Computed values

nickel monosilicide (NiSi) (Pnma, #62), migration of the hydrogen interstitial, ∥ [010] (fastest axis), w/o tunneling
functional: PBEsol + harmonic transition-state theory on rescaled r2SCAN geometries and vibrations
remark: not checked against measurements
log10 of the diffusivity in m²/s (100 °C): -11.4
log10 of the diffusivity in m²/s (400 °C): -9.0
log10 of the diffusivity in m²/s (800 °C): -7.9
activation energy of diffusion (Arrhenius slope at 400 °C): 0.40 eV
log10 of the diffusion prefactor D0 in m²/s (400 °C): -6.0